Calculated properties

We ran hybrid DFT (HSE06) on Ba4Zr3TiO12 (P4/mmm, No. 123) (remark: or more) and found that its HSE06 electron effective mass along the heaviest direction is 50 mₑ.